Calculated properties

Q: What does optB88-vdW on rev-vdW-DF2 geometries give for an ordered monolayer of the phosphonic acid C12H27O3P (R-PO(OH)2 → RPO3H* + H*, R = dodecyl, H* on a surface anion) on clean rutile GeO$_{2}$ (110) surface (molecular coverage 2.8 nm⁻², 1 per periodic cell) (remark: this kind of calculation missed its lab check; sensitive to the slab's thickness; such changes were mostly too negative)?
A: The WF shift vs. uncoated substrate (flat-band vacuum-level step) is -2.37 eV.

Q: What does r2SCAN+rVV10 on rev-vdW-DF2 geometries give for an ordered monolayer of the phosphonic acid C6H7O3P (R-PO(OH)2 → RPO3H* + H*, R = phenyl, H* on a surface anion) on bare (100) surface of MgO (molecular coverage 3.79 nm⁻², 2 per periodic cell) (remark: this kind of calculation missed its lab check; such changes were mostly too negative; protons moved, so the layer isn't quite the equation's product; the molecules pull a cation off the surface, and may etch it)?
A: The WF shift vs. uncoated substrate (flat-band vacuum-level step) is -0.63 eV.

Task: estimate the rev-vdW-DF2 result for an ordered monolayer of the alkyne C20H38 (R-C≡CH → RCC* + ½ H2, R = octadecyl) on clean Ni(111) single-crystal surface (molecular coverage 4.81 nm⁻², 1 per periodic cell) (remark: this kind of calculation missed its lab check; such changes were mostly too negative).
Answer: ΔWF upon coating -1.51 eV

Task: estimate the r2SCAN+rVV10 on rev-vdW-DF2 geometries result for an ordered monolayer of the carboxylic acid C9H18O2 (R-COOH → RCOO* + H*, R = octyl, H* on a surface anion) on bare w-ZnO(10$\bar{1}$0) (molecular coverage 3.98 nm⁻², 2 per periodic cell) (remark: this kind of calculation missed its lab check; such changes were mostly too negative).
Answer: WF shift vs. uncoated substrate (flat-band vacuum-level step) -0.62 eV

Task: estimate the optB88-vdW on rev-vdW-DF2 geometries result for an ordered monolayer of the carboxylic acid C13H26O2 (R-COOH → RCOO* + H*, R = dodecyl, H* on a surface anion) on unmodified ZrO$_{2}$(001) in the monoclinic phase (molecular coverage 2.48 nm⁻², 2 per periodic cell) (remark: this kind of calculation missed its lab check; such changes were mostly too negative; the surface may rebuild to a lower form; includes a rearrangement of the surface).
Answer: WF shift vs. uncoated substrate (flat-band vacuum-level step) -1.22 eV

Q: What does rev-vdW-DF2 give for an ordered monolayer of the phosphonic acid C11H25O4P (R-PO(OH)2 → RPO3H* + H*, R = 11-hydroxyundecyl, H* on a surface anion) on bare AlN(10-10) (4.32 molecules per nm², 2 per cell) (remark: this kind of calculation missed its lab check; such changes were mostly too negative; protons moved, so the layer isn't quite the equation's product; the molecules pull a cation off the surface, and may etch it)?
A: The WF shift vs. uncoated substrate (flat-band vacuum-level step) is -0.04 eV.

Task: estimate the r2SCAN+rVV10 on rev-vdW-DF2 geometries result for an ordered monolayer of the phosphonic acid C12H24F3O3P (R-PO(OH)2 → RPO3H* + H*, R = 12,12,12-trifluorododecyl, H* on a surface anion) on clean rutile TiO$_{2}$ (110) surface (molecular coverage 3.49 nm⁻², 2 per periodic cell) (remark: this kind of calculation missed its lab check; sensitive to the slab's thickness; such changes were mostly too negative; protons moved, so the layer isn't quite the equation's product).
Answer: WF shift vs. uncoated substrate (flat-band vacuum-level step) -0.53 eV

Task: estimate the rev-vdW-DF2 result for an ordered monolayer of the phosphonic acid C8H19O3P (R-PO(OH)2 → RPO3* + H2, R = octyl) on clean Al(111) single-crystal surface (molecular coverage 3.63 nm⁻², 1 per periodic cell) (remark: this kind of calculation missed its lab check; such changes were mostly too negative; a thicker slab binds a little more weakly).
Answer: ΔWF upon coating -1.16 eV

Q: What does r2SCAN+rVV10 on rev-vdW-DF2 geometries give for an ordered monolayer of the phosphonic acid C12H27O3P (R-PO(OH)2 → RPO3* + H2, R = dodecyl) on clean Ir(111) single-crystal surface (molecular coverage 5.24 nm⁻², 1 per periodic cell) (remark: this kind of calculation missed its lab check; such changes were mostly too negative)?
A: The ΔWF upon coating is -1.94 eV.

Task: estimate the r2SCAN+rVV10 on rev-vdW-DF2 geometries result for an ordered monolayer of the carboxylic acid C9H18O2 (R-COOH → RCOO* + H*, R = octyl, H* on a surface anion) on clean rutile SnO$_{2}$ (110) surface (molecular coverage 3.11 nm⁻², 2 per periodic cell) (remark: this kind of calculation missed its lab check; sensitive to the slab's thickness; such changes were mostly too negative).
Answer: WF shift vs. uncoated substrate (flat-band vacuum-level step) -1.82 eV

Task: estimate the BEEF-vdW on rev-vdW-DF2 geometries result for an ordered monolayer of the phosphonic acid C6H2F5O3P (R-PO(OH)2 → RPO3H* + ½ H2, R = pentafluorophenyl) on clean Ag(111) single-crystal surface (molecular coverage 2.78 nm⁻², 1 per periodic cell) (remark: this kind of calculation missed its lab check; such changes were mostly too negative).
Answer: ΔWF upon coating 0.91 eV

Task: estimate the r2SCAN+rVV10 on rev-vdW-DF2 geometries result for an ordered monolayer of the aminosilane C10H17NSi (O-H* + R-SiMe2(NMe2) → O-SiMe2R* + HNMe2, R = phenyl) on hydroxylated α-Al$_{2}$O$_{3}$(1$\bar{1}$02) with 4.1 terminal and 4.1 bridging OH per nm² (molecular coverage 2.74 nm⁻², 2 per periodic cell) (remark: this kind of calculation missed its lab check; such changes were mostly too negative).
Answer: WF shift vs. uncoated substrate (flat-band vacuum-level step) 0.12 eV

Task: estimate the BEEF-vdW on rev-vdW-DF2 geometries result for an ordered monolayer of the sulfonic acid C12H26O3S (R-SO3H → RSO3* + H*, R = dodecyl, H* on a surface anion) on bare (110) surface of RuO$_{2}$ (molecular coverage 3.4 nm⁻², 2 per periodic cell) (remark: this kind of calculation missed its lab check; r2SCAN+rVV10's magnetism here may be an artefact; such changes were mostly too negative; without spin, though the layer may be magnetic).
Answer: ΔWF upon coating 0.00 eV

Task: estimate the r2SCAN+rVV10 on rev-vdW-DF2 geometries result for an ordered monolayer of the phosphonic acid C11H25O3P (R-PO(OH)2 → RPO3H* + H*, R = undecyl, H* on a surface anion) on bare GaN(10-10) (4.06 molecules per nm², 2 per cell) (remark: this kind of calculation missed its lab check; such changes were mostly too negative; protons moved, so the layer isn't quite the equation's product).
Answer: WF shift vs. uncoated substrate (flat-band vacuum-level step) 0.61 eV

Q: What does rev-vdW-DF2 give for an ordered monolayer of the aminosilane C15H33NSi (O-H* + R-SiMe2(NMe2) → O-SiMe2R* + HNMe2, R = undec-10-enyl) on 4H-SiC(0001) surface with 1 ML OH (one per outermost Si atom) (molecular coverage 2.04 nm⁻², 1 per periodic cell) (remark: this kind of calculation missed its lab check; on the hexagonally stacked one of this polytype's two terraces; such changes were mostly too negative; the uncoated slab has two close forms, which differ in work function; the reference surface relaxed to a lower form)?
A: The WF shift vs. uncoated substrate (flat-band vacuum-level step) is -0.31 eV.

Q: What does rev-vdW-DF2 give for an ordered monolayer of the sulfonic acid C12H26O3S (R-SO3H → RSO3* + ½ H2, R = dodecyl) on clean Au(111) single-crystal surface (molecular coverage 3.43 nm⁻², 1 per periodic cell) (remark: this kind of calculation missed its lab check; such changes were mostly too negative; without the herringbone reconstruction)?
A: The ΔWF upon coating is 0.67 eV.

Q: What does optB88-vdW on rev-vdW-DF2 geometries give for an ordered monolayer of the phosphonic acid C6H7O3P (R-PO(OH)2 → RPO3H* + ½ H2, R = phenyl) on bare WC(0001), ending in W (molecular coverage 3.42 nm⁻², 1 per periodic cell) (remark: this kind of calculation missed its lab check; such changes were mostly too negative; noisy by about 0.05 eV)?
A: The ΔWF upon coating is -2.73 eV.

Task: estimate the optB88-vdW on rev-vdW-DF2 geometries result for an ordered monolayer of the carboxylic acid C7H6O2 (R-COOH → RCOO* + H*, R = phenyl, H* on a surface anion) on bare tetragonal SrTiO3(001), TiO2-ended (molecular coverage 3.3 nm⁻², 1 per periodic cell) (remark: this kind of calculation missed its lab check; such changes were mostly too negative).
Answer: WF shift vs. uncoated substrate (flat-band vacuum-level step) -1.16 eV

Task: estimate the r2SCAN+rVV10 on rev-vdW-DF2 geometries result for an ordered monolayer of the thiol C4H10S (R-SH → RS* + ½ H2, R = butyl) on bare θ-TaN(0001), ending in Ta (5.38 molecules per nm², 2 per cell) (remark: this kind of calculation missed its lab check; such changes were mostly too negative).
Answer: ΔWF upon coating -2.75 eV

Task: estimate the BEEF-vdW on rev-vdW-DF2 geometries result for an ordered monolayer of the alcohol C10H5F17O (R-OH → RO* + ½ H2, R = 1H,1H,2H,2H-perfluorodecyl) on clean Rh(111) single-crystal surface (molecular coverage 2.3 nm⁻², 1 per periodic cell) (remark: this kind of calculation missed its lab check; such changes were mostly too negative).
Answer: ΔWF upon coating 0.06 eV

Task: estimate the optB88-vdW on rev-vdW-DF2 geometries result for an ordered monolayer of the phosphonic acid C7H9O3P (R-PO(OH)2 → RPO3H* + ½ H2, R = benzyl) on bare (100) surface of TiN (molecular coverage 3.74 nm⁻², 1 per periodic cell) (remark: this kind of calculation missed its lab check; such changes were mostly too negative; noisy by about 0.05 eV).
Answer: ΔWF upon coating 0.57 eV

Task: estimate the BEEF-vdW on rev-vdW-DF2 geometries result for an ordered monolayer of the thiol C10H5F17S (R-SH → RS* + ½ H2, R = 1H,1H,2H,2H-perfluorodecyl) on clean Re(0001) single-crystal surface (molecular coverage 2.54 nm⁻², 1 per periodic cell) (remark: this kind of calculation missed its lab check; such changes were mostly too negative).
Answer: ΔWF upon coating -0.61 eV

Task: estimate the r2SCAN+rVV10 on rev-vdW-DF2 geometries result for an ordered monolayer of the carboxylic acid C8H8O2 (R-COOH → RCOO* + ½ H2, R = benzyl) on bare NiAl(110) (4.33 molecules per nm², 2 per cell) (remark: this kind of calculation missed its lab check; such changes were mostly too negative).
Answer: ΔWF upon coating -1.78 eV

Task: estimate the r2SCAN+rVV10 on rev-vdW-DF2 geometries result for an ordered monolayer of the alcohol C18H38O (R-OH → RO* + ½ H2, R = octadecyl) on clean Cu(100) single-crystal surface (molecular coverage 4.51 nm⁻², 2 per periodic cell) (remark: this kind of calculation missed its lab check; such changes were mostly too negative).
Answer: ΔWF upon coating -1.52 eV